YB2C4 (Pm) / r2SCAN / magnetization M 0.00 μB per atom
Tl$_2$BaSnTe$_4$ (Ama2, orthorhombic) / r2SCAN+rVV10 / theoretical density 6.90 g/cm3 / energy relative to competing phases -6 meV atom⁻¹ / atomization energy per atom 3.32 eV/atom
NiCuBe$_2$ (Fm$\bar{3}$m, cubic) / r2SCAN+rVV10 / bulk elastic modulus 178 GPa
Ba$_6$LaY(BO$_3$)$_6$ (R$\bar{3}$, rhombohedral) / r2SCAN / theoretical density 4.93 g/cm3 / energy relative to competing phases -6 meV atom⁻¹ / atomization energy per atom 6.54 eV/atom
Sr4TiNb3O12 (P4/mmm) / r2SCAN, for the best-conducting or the mean polarisation / first plasmon energy E$_p$ (best-conducting or mean polarisation) 2.02 eV
TlAgZn$_2$As$_2$S$_6$ (I$\bar{4}$2m, tetragonal) / HSE06 / calculated lowest direct bandgap 2.26 eV
BaZnI$_4$(101) surface (P2$_1$/c, monoclinic) / r2SCAN (remark: perhaps lowered by a distortion) / surface formation energy 0.10 J/m2
Zr$_2$NbCd$_3$ (P4/mmm, tetragonal) / r2SCAN / average volume per atom 21.2 Å^3/atom